Calculated properties

harmonic transition-state theory on rev-vdW-DF2 gives the reaction Ru(cymene)(tmm)* + O* → Ru(cymene)* + CH2C(CH2)CH2O* on Ru(0001) precovered with 7.5 O per nm² (1.59 nm² cell, cymene: p-cymene, tmm: trimethylenemethane) (remark: this method missed its lab check on clean surfaces' barriers; only an estimate, as no saddle converged; may be too fast, as any rise to the separated fragments isn't counted) a log10 of the forward rate constant in s⁻¹ (200 °C, per site at unit coverages) of 5.4, a log10 of the forward rate constant in s⁻¹ (300 °C, per site at unit coverages) of 6.7 and a log10 of the forward rate constant in s⁻¹ (400 °C, per site at unit coverages) of 7.6.
harmonic transition-state theory on RPBE//rev-vdW-DF2 gives the surface reaction between Zn(C₂H₅)₂* and MoF₅* giving Zn(C₂H₅)₂F* and MoF₄* on molybdenum (110) (remark: no saddle, as the path falls straight to the products) a log10 of the forward rate constant in s⁻¹ (200 °C, per site at unit coverages) of 8.4, a log10 of the forward rate constant in s⁻¹ (300 °C, per site at unit coverages) of 9.1 and a log10 of the forward rate constant in s⁻¹ (400 °C, per site at unit coverages) of 9.5.